Crystal	Space group	System	Method	Result
monoclinic Ba$_{2}$CuAgCd$_{2}$S$_{5}$	Cm	+2.25% biaxial strain in the (001) plane	DFT (r2SCAN)	E(ε) − E(0) 6.794 meV/atom; average in-plane stress (tensile positive) 1.988 GPa
wurtzite-derived Zn$_{2}$PN$_{3}$	-	-2% uniaxial strain along [100]	PET-OMat-S (machine-learned potential)	E(ε) − E(0) 3.380 meV/atom; longitudinal stress in uniaxial tension (+) or compression (−) -5.070 GPa
monoclinic CsAlS$_{2}$	C2/c	+2.4% uniaxial strain along [010]	rev-vdW-DF2	E(ε) − E(0) 1.085 meV/atom; longitudinal stress in uniaxial tension (+) or compression (−) 0.470 GPa
β-tellurium trioxide	-	+1.6% biaxial strain in the (10-10) plane	DFT (r2SCAN)	E(ε) − E(0) 5.602 meV/atom; average in-plane stress (tensile positive) 4.778 GPa
L12 NbIr$_{3}$	-	+3% uniaxial strain along [110]	PET-MAD-S 1.6 (machine-learned potential)	E(ε) − E(0) 18.66 meV/atom; longitudinal stress in uniaxial tension (+) or compression (−) 12.68 GPa
tetragonal Ba$_{2}$HfS$_{2}$Se$_{2}$	I4/mmm	+2.4% biaxial strain in the (001) plane, other dimensions held	rVV10+SOC	E(ε) − E(0) 14.64 meV/atom; average in-plane stress (tensile positive) 3.123 GPa
ilmenite-type magnesium metagermanate	-	-1% uniaxial strain along [0001]	DFT (PBEsol)	E(ε) − E(0) 0.802 meV/atom; longitudinal stress in uniaxial tension (+) or compression (−) -2.618 GPa
Cd2HfO4	C2/m	+2.25% biaxial strain in the (001) plane, other dimensions held	r²SCAN+rVV10	E(ε) − E(0) 9.758 meV/atom; average in-plane stress (tensile positive) 4.985 GPa
gallium antimonide (GaSb)	-	-3% biaxial strain in the (110) plane	DFT (r2SCAN)	E(ε) − E(0) 19.90 meV/atom; average in-plane stress (tensile positive) -3.789 GPa
monoclinic PbCd$_{2}$SeTe$_{2}$	Cm	+1.5% uniaxial strain along [010], other dimensions held	PET-OMAD-S (machine-learned potential)	E(ε) − E(0) 1.213 meV/atom; longitudinal stress in uniaxial tension (+) or compression (−) 0.724 GPa
rhombohedral SrAlGaB$_{2}$O$_{7}$	R3	-3% biaxial strain in the (0001) plane	MACE-MPA-0 (machine-learned potential)	E(ε) − E(0) 14.80 meV/atom; average in-plane stress (tensile positive) -5.470 GPa
rhombohedral ordered Sn$_{0.2}$Si$_{0.3}$Ge$_{0.5}$	R3m	+0.75% shear strain between [0001] and [1-100]	DFT (LDA)	E(ε) − E(0) 0.174 meV/atom; τ 0.326 GPa
trigonal ScGaAl$_{2}$N$_{4}$	P3m1	-1.5% uniaxial strain along [0001]	MACE-MPA-0 (machine-learned potential)	E(ε) − E(0) 1.790 meV/atom; longitudinal stress in uniaxial tension (+) or compression (−) -3.191 GPa
Bi3S3O2	I4/mmm	+2.4% biaxial strain in the (001) plane	rVV10	E(ε) − E(0) 12.84 meV/atom; average in-plane stress (tensile positive) 3.840 GPa
chalcopyrite CdSiAs2	I-42d	+3% shear strain between [110] and [001]	DFT (r2SCAN)	E(ε) − E(0) 3.198 meV/atom; τ 1.425 GPa
orthorhombic diboron trisulfide (B$_{2}$S$_{3}$)	Cmc2$_{1}$	+1% uniaxial strain along [100]	DFT (r2SCAN)	E(ε) − E(0) 0.760 meV/atom; longitudinal stress in uniaxial tension (+) or compression (−) 1.673 GPa